DFT results

am-InGaZnO4, In atom (bonded to 4 O; 3.70 Å from the defect) at an O vacancy holding one H (charge +1; as H on metal; the missing O was bonded to 2 In and 1 Ga; nearest metals Ga at 1.9 Å, In at 2.1 Å, In at 2.7 Å, In at 3.5 Å and In at 3.6 Å) by HSE06 on r2SCAN geometries (remark: such values missed their lab check, which had only other elements; a learned potential made the glass) => quadrupole coupling constant C_Q of ¹¹⁵In -150 MHz
amorphous InGaZnO_x (In/Ga/Zn molar ratio 4/1/1), In atom (bonded to 5 O; 3.70 Å from the defect) at interstitial H (charge +1; as a hydroxyl; nearest metals Ga at 2.4 Å, In at 2.6 Å, In at 2.6 Å, In at 2.9 Å and Ga at 3.2 Å) by HSE06 on r2SCAN geometries (remark: such values missed their lab check, which had only other elements; a learned potential made the glass) => quadrupole coupling constant C_Q of ¹¹⁵In 282 MHz
amorphous InGaZnO_x (In/Ga/Zn molar ratio 3/1/2), In atom (bonded to 5 O; 3.98 Å from the defect) at interstitial H (charge -1; as H on metal; nearest metals Zn at 1.8 Å, In at 1.9 Å, Zn at 2.5 Å, In at 2.7 Å and Ga at 3.3 Å) by HSE06 on r2SCAN geometries (remark: such values missed their lab check, which had only other elements; a learned potential made the glass; usually not the lowest form at this charge; includes a lasting rearrangement of the glass) => quadrupole coupling constant C_Q of ¹¹⁵In 190 MHz
amorphous InGaZnO_x (In/Ga/Zn molar ratio 2/1/1), In atom (bonded to 6 O; 3.90 Å from the defect) at an O vacancy holding one H (charge +1; as H on metal; the missing O was bonded to 1 In, 1 Ga and 1 Zn; nearest metals Ga at 1.8 Å, In at 2.3 Å, Zn at 2.6 Å, Ga at 3.3 Å and Zn at 3.5 Å) by r2SCAN (remark: such values missed their lab check, which had only other elements; a learned potential made the glass) => quadrupole coupling constant C_Q of ¹¹⁵In 239 MHz, ηQ 0.72
amorphous In-Ga-Zn oxide (In:Ga:Zn = 5:1:3), In atom (bonded to 6 O at 2.13 to 2.27 Å) (the higher in coupling of 2 such), defect-free, quenched sample 2 by r2SCAN (remark: such values missed their lab check, which had only other elements; a learned potential made the glass) => quadrupole coupling constant C_Q of ¹¹⁵In 124 MHz, ηQ 0.82
amorphous InGaZnO_x (In/Ga/Zn molar ratio 4/2/3), In atom (with a share of the trapped electrons; neighbours O at 2.13, 2.23, 2.25 and 2.27 Å; nearest metal Zn at 2.78 Å; 1.54 Å from the defect) at an O vacancy holding one H (charge -1; as H on metal; the missing O was bonded to 2 In and 2 Ga; nearest metals In at 1.5 Å, Zn at 1.7 Å, In at 2.3 Å, Ga at 2.8 Å and Ga at 3.7 Å) by r2SCAN (remark: such values missed their lab check, which had only other elements; a learned potential made the glass; metals trap two of the electrons, and in HSE06 such forms are almost never as stable as charge +1) => quadrupole coupling constant C_Q of ¹¹⁵In 243 MHz, ηQ 0.15